Calculated properties

Task: estimate the r2SCAN+rVV10 result for an antiparallel bilayer of PtSe2 on HfSe2 with its upper layer shifted 1/6 of the cell's long diagonal from AbC CbA stacking (sites lettered from the bottom, anions in capitals, strained to a common lattice, AbC AcB is at 1/3) (remark: not checked against measurements).
Answer: stacking energy with respect to AbC AcB 54.62 meV per unit cell, interlayer distance between facing atomic planes 3.477 Å and out-of-plane potential difference (top minus bottom, in vacuum) 51.9 mV

Task: estimate the HSE06-D3(BJ) on r2SCAN+rVV10 geometries result for the ZrSe2/ZrSe2 bilayer in AbC CbA registry with the top layer rotated in plane by 180° (strain: -4% biaxial, stacking order: bottom → top, anions: uppercase) (remark: not checked against measurements; sensitive to the layer spacing, which this method didn't relax).
Answer: stacking energy with respect to AbC AcB 115.33 meV per unit cell

Q: What does r2SCAN+rVV10 give for a stack of two oppositely oriented SnS2 monolayers halfway between the AbC AcB and AbC BaC arrangements (strain: -2% biaxial, stacking order: bottom → top, anions: uppercase) (remark: not checked against measurements)?
A: The stacking energy with respect to AbC AcB is 14.45 meV per unit cell and the interlayer distance between facing atomic planes is 3.219 Å.

Q: What does r2SCAN+rVV10 give for an antiparallel bilayer of PtSe2 on SnS2 with its upper layer shifted 1/6 of the cell's long diagonal from AbC CbA stacking (sites lettered from the bottom, anions in capitals, strained to a common lattice, AbC AcB is at 1/3) (remark: not checked against measurements)?
A: The stacking energy with respect to AbC AcB is 52.88 meV per unit cell, the interlayer distance between facing atomic planes is 3.493 Å and the out-of-plane potential difference (top minus bottom, in vacuum) is -28.8 mV.

Q: What does rev-vdW-DF2 give for an antiparallel bilayer of SnSe2 in AbC CbA stacking (at +4% biaxial strain, sites lettered from the bottom, anions in capitals) (remark: not checked against measurements; sensitive to the choice of valence shells)?
A: The stacking energy with respect to AbC AcB is 148.89 meV per unit cell and the interlayer distance between facing atomic planes is 3.829 Å.

Task: estimate the r2SCAN+rVV10 result for an antiparallel bilayer of PtSe2 with its upper layer shifted 1/6 of the cell's long diagonal from AbC CbA stacking (at +4% biaxial strain, sites lettered from the bottom, anions in capitals, AbC AcB is at 1/3) (remark: not checked against measurements).
Answer: stacking energy with respect to AbC AcB 97.60 meV per unit cell, interlayer distance between facing atomic planes 3.402 Å and out-of-plane potential difference (top minus bottom, in vacuum) 13.6 mV

Task: estimate the rev-vdW-DF2 result for an antiparallel bilayer of PtSe2 on HfS2 midway between AbC AcB and AbC BaC stacking (sites lettered from the bottom, anions in capitals, strained to a common lattice) (remark: not checked against measurements; sensitive to the choice of valence shells).
Answer: stacking energy with respect to AbC AcB 21.07 meV per unit cell and interlayer distance between facing atomic planes 3.144 Å

Q: What does r2SCAN+rVV10 give for a stack of two oppositely oriented HfS2 monolayers halfway between the AbC AcB and AbC BaC arrangements (strain: -4% biaxial, stacking order: bottom → top, anions: uppercase) (remark: not checked against measurements)?
A: The stacking energy with respect to AbC AcB is 11.03 meV per unit cell and the interlayer distance between facing atomic planes is 3.151 Å.

Q: What does rev-vdW-DF2 give for an antiparallel bilayer of SnSe2 on HfSe2 midway between AbC AcB and AbC BaC stacking (stacking sequence read from the bottom up, capital letters denote anions, lattice-matched by strain) (remark: not checked against measurements; sensitive to the choice of valence shells)?
A: The stacking energy with respect to AbC AcB is 19.69 meV per unit cell and the interlayer distance between facing atomic planes is 3.170 Å.

Q: What does r2SCAN+rVV10 give for an antiparallel bilayer of PtS2 with its upper layer shifted 5/12 of the cell's long diagonal from AbC CbA stacking (at +2% biaxial strain, sites lettered from the bottom, anions in capitals, AbC AcB is at 1/3) (remark: not checked against measurements)?
A: The stacking energy with respect to AbC AcB is 14.47 meV per unit cell, the interlayer distance between facing atomic planes is 2.937 Å and the out-of-plane potential difference (top minus bottom, in vacuum) is 65.3 mV.

Q: What does HSE06-D3(BJ) on r2SCAN+rVV10 geometries give for an antiparallel bilayer of HfSe2 midway between AbC AcB and AbC BaC stacking (at -4% biaxial strain, sites lettered from the bottom, anions in capitals) (remark: not checked against measurements; sensitive to the layer spacing, which this method didn't relax)?
A: The stacking energy with respect to AbC AcB is 21.31 meV per unit cell.

Task: estimate the rev-vdW-DF2 result for a 180°-twisted heterobilayer of HfSe2 atop ZrSe2 with the stacking sequence AbC BaC (stacking sequence read from the bottom up, capital letters denote anions, lattice-matched by strain) (remark: not checked against measurements; sensitive to the choice of valence shells).
Answer: stacking energy with respect to AbC AcB 2.82 meV per unit cell and interlayer distance between facing atomic planes 3.096 Å